DFT results

Within r2SCAN, MoCdF₆ (space group R3̄, #148) (remark: doubtful: two programs disagree under PBEsol) is found to have a density of 4.540 g/cm³ and a lattice constant a of 5.219 Å.
Al₂In₂N₃As (space group P4̄m2, #115) was studied in r2SCAN, where its density equals 5.415 g/cm³, its mean distance to the nearest neighbour equals 2.097 Å, its lattice constant a equals 3.198 Å, its lattice constant c equals 12.01 Å and its mean distance from the N site to its 4 nearest neighbours equals 1.990 Å.
AuCN (space group R3m, #160) was studied in HSE06+D3, where its density equals 5.950 g/cm³, its mean distance to the nearest neighbour equals 1.413 Å, its lattice constant a equals 6.524 Å, its lattice constant c equals 5.065 Å and its mean distance from the Au site to its 2 nearest neighbours equals 1.954 Å. Experiment gives AuCN (hexagonal, P6mm) a density of 7.12 g/cm³.
Within r2SCAN, AlGaLu₃N₅ (space group I4mm, #107) is found to have a density of 9.624 g/cm³, a mean distance to the nearest neighbour of 2.145 Å, a lattice constant a of 3.238 Å, a lattice constant c of 22.76 Å and a mean distance from the Lu site to its 6 nearest neighbours of 2.301 Å.
SiF₄ (space group I4̄3m, #217) was studied in HSE06+D3, where its density equals 2.166 g/cm³, its mean distance to the nearest neighbour equals 1.564 Å, its shortest distance from Si to its first shell of neighbours equals 1.564 Å and its longest distance from Si to its first shell of neighbours equals 1.564 Å. As measured, SiF4 (I-43m) has a density of 2.12 g/cm³ (cubic).
Within PBEsol, GaSc₂N₃ (space group Pmmn, #59) is found to have a density of 5.253 g/cm³, a mean distance to the nearest neighbour of 2.163 Å, a lattice constant a of 3.109 Å, a lattice constant b of 4.453 Å, a lattice constant c of 9.210 Å and a mean distance from the Ga site to its 6 nearest neighbours of 2.160 Å.
Within r2SCAN, ordered Cd₀.₅Zn₁.₅GeO₄ (space group R3̄m, #166) is found to have a density of 6.338 g/cm³, a mean distance to the nearest neighbour of 1.885 Å, a lattice constant a of 6.019 Å, a lattice constant c of 14.58 Å and a mean distance from the Ge site to its 4 nearest neighbours of 1.785 Å.
W₃Nb₂Al (space group P4/mmm, #123) was studied in r2SCAN, where its density equals 12.90 g/cm³, its mean distance to the nearest neighbour equals 2.756 Å, its lattice constant a equals 3.313 Å, its lattice constant c equals 8.968 Å and its mean distance from the Al site to its 8 nearest neighbours equals 2.702 Å.
Within r2SCAN, Cr₃N₂ (space group R3̄m, #166) is found to have a density of 7.006 g/cm³, a mean distance to the nearest neighbour of 1.968 Å, a lattice constant a of 2.651 Å, a lattice constant c of 21.49 Å and a mean distance from the Cr site to its first shell of neighbours of 1.989 Å.
CdK₃H₅ (space group I4/mcm, #140) was studied in r2SCAN, where its density equals 2.317 g/cm³, its mean distance to the nearest neighbour equals 2.244 Å, its lattice constant a equals 7.588 Å, its lattice constant c equals 11.69 Å and its mean distance from the K site to its first shell of neighbours equals 2.967 Å.
IrCsS₂ (space group R3̄m, #166) was studied in r2SCAN, where its density equals 6.239 g/cm³, its mean distance to the nearest neighbour equals 2.616 Å, its lattice constant a equals 3.723 Å, its lattice constant c equals 25.90 Å and its mean distance from the Cs site to its first shell of neighbours equals 3.209 Å.
Zn₅CdTe₆ (space group P3m1, #156) was studied in r2SCAN, where its density equals 5.627 g/cm³, its mean distance to the nearest neighbour equals 2.659 Å, its lattice constant a equals 4.367 Å, its lattice constant c equals 21.53 Å and its mean distance from the Cd site to its 4 nearest neighbours equals 2.787 Å.
Within r2SCAN, half-Heusler PtMgSb is found to have a density of 9.091 g/cm³, a mean distance to the nearest neighbour of 2.725 Å, a lattice constant a of 6.293 Å and a mean distance from the Sb site to its 4 nearest neighbours of 2.725 Å. In experiments on it, a = 6.263 Å (filled zincblende type).
IrAgS₂ (space group R3m, #160) was studied in r2SCAN, where its density equals 8.574 g/cm³, its mean distance to the nearest neighbour equals 2.501 Å, its lattice constant a equals 3.566 Å, its lattice constant c equals 19.22 Å and its mean distance from the Ag site to its 16 nearest neighbours equals 3.329 Å.
Within PBEsol, MgNiY₂ (space group P4/mmm, #123) is found to have a density of 4.768 g/cm³, a mean distance to the nearest neighbour of 3.000 Å, a lattice constant a of 3.410 Å, a lattice constant c of 7.811 Å and a mean distance from the Mg site to its 14 nearest neighbours of 3.445 Å.
Within HSE06, Na2MnSnCl6 (space group R3) is found to have a density of 2.771 g/cm³, a mean distance to the nearest neighbour of 2.628 Å, a lattice constant a of 6.934 Å, a lattice constant c of 18.67 Å and a mean distance from the Cl site to its 4 nearest neighbours of 2.778 Å.
GaTe (space group Fmm2) was studied in r²SCAN+D3(BJ), where its density equals 5.328 g/cm³, its mean distance to the nearest neighbour equals 2.544 Å, its lattice constant a equals 4.081 Å, its lattice constant b equals 17.17 Å, its lattice constant c equals 7.022 Å and its mean distance from the Ga site to its 4 nearest neighbours equals 2.604 Å. Experiment gives GaTe (monoclinic, C2/m) a density of 5.44 g/cm³.
Within r2SCAN, HgCu₂SiSSe₃ (space group Cm, #8) is found to have a density of 5.990 g/cm³, a mean distance to the nearest neighbour of 2.301 Å, a lattice constant a of 8.023 Å, a lattice constant b of 8.051 Å, a lattice constant c of 6.668 Å and a β of the conventional cell of 126.5 °.
CaIrNiSi2 (space group I-4m2) was studied in r2SCAN, where its density equals 7.243 g/cm³, its mean distance to the nearest neighbour equals 2.499 Å, its lattice constant a equals 3.981 Å, its lattice constant c equals 10.04 Å and its mean distance from the Ni site to its 4 nearest neighbours equals 2.354 Å.
ordered BaSr₀.₅Ca₃.₅Mg (space group I4mm, #107) was studied in r2SCAN, where its density equals 2.183 g/cm³, its mean distance to the nearest neighbour equals 3.741 Å, its lattice constant a equals 5.873 Å, its lattice constant c equals 30.50 Å, its mean distance from Ca to its 13 nearest neighbours equals 4.021 Å and its mean distance from Sr to its 13 nearest neighbours equals 3.902 Å.
Within r2SCAN, AlAuZr₄N₂ (space group P6̄m2, #187) is found to have a density of 7.778 g/cm³, a mean distance to the nearest neighbour of 2.443 Å, a lattice constant a of 3.277 Å, a lattice constant c of 14.16 Å and a mean distance from the Al site to its 12 nearest neighbours of 3.131 Å.
VNbN₂ (space group Pmm2, #25) (1 + 1 superlattice) was studied in PBEsol, where its density equals 7.473 g/cm³, its mean distance to the nearest neighbour equals 2.113 Å, its lattice constant a equals 2.750 Å, its lattice constant b equals 2.838 Å, its lattice constant c equals 4.894 Å and its mean distance from Nb to its 6 nearest neighbours equals 2.168 Å.
Within r2SCAN, Al₂Rh₃La (space group P6/mmm, #191) is found to have a density of 7.970 g/cm³, a mean distance to the nearest neighbour of 2.620 Å, a lattice constant a of 5.673 Å, a lattice constant c of 3.749 Å and a mean distance from the Rh site to its 8 nearest neighbours of 2.663 Å.
ordered ZrSe₀.₇₅S₀.₂₅ (space group I4mm, #107) was studied in r2SCAN, where its density equals 6.515 g/cm³, its mean distance to the nearest neighbour equals 2.697 Å, its lattice constant a equals 5.144 Å, its lattice constant c equals 12.21 Å, its mean distance from S to its 6 nearest neighbours equals 2.792 Å and its mean distance from Se to its 6 nearest neighbours equals 2.837 Å.